Computed values

crystal & symmetry & system & functional & result \\
\hline
Cu & Fm3̄m & Mo impurity on the (111) surface, unreconstructed, with the B step (close-packed, with a triangular microfacet), on the vicinal (332) surface with terraces 11.7 Å wide, one Mo per 7.6 Å of step, with Mo in place of a step-edge Cu atom & GGA-PBEsol & height above the unrelaxed step edge -0.03 Å; offset from the unrelaxed step edge towards the lower terrace 0.00 Å; shortest Mo-Cu distance 2.53 Å \\
Ru & P63/mmc & adsorbed atomic O on the (0001) surface, unreconstructed, with the A step (close-packed, with a square microfacet), on the vicinal (01-19) surface with terraces 10.5 Å wide on average, between A and B steps in turn, one O per 8.1 Å of step, with O at the step, in an hcp hollow, bonded to 1 Ru of the terrace and 2 Ru of the step's foot & GGA-PBEsol & height above the unrelaxed step edge -0.94 Å; offset from the unrelaxed step edge towards the lower terrace 2.43 Å; shortest O-Ru distance 1.97 Å \\
Rh & Fm3̄m & Ni impurity on the (111) surface, unreconstructed, with the B step (close-packed, with a triangular microfacet), on the vicinal (332) surface with terraces 12.3 Å wide, one Ni per 8.0 Å of step, with Ni in place of a top-layer Rh atom at the step's foot & GGA-PBEsol & height above the unrelaxed step edge -2.20 Å; offset from the unrelaxed step edge towards the lower terrace 0.80 Å; shortest Ni-Rh distance 2.58 Å \\
Pt & Fm3̄m & H atom adsorption on the (111) surface, unreconstructed, with the A step (close-packed, with a square microfacet), on the vicinal (557) surface with terraces 13.6 Å wide, one H per 8.3 Å of step, with H at the step, bonded to 1 Pt of the step's edge & GGA-PBEsol & height above the unrelaxed step edge 1.44 Å; offset from the unrelaxed step edge towards the lower terrace 0.10 Å; shortest H-Pt distance 1.57 Å \\
Mo & Im3̄m & N atom adsorption on the (110) surface, unreconstructed, with the step along [1-11], on the vicinal (5 4 -1) surface with terraces 11.5 Å wide, one N per 8.1 Å of step, with N at the step, bonded to 2 Mo of the step's edge & GGA-PBEsol & height above the unrelaxed step edge 0.98 Å; offset from the unrelaxed step edge towards the lower terrace 0.59 Å; shortest N-Mo distance 1.86 Å \\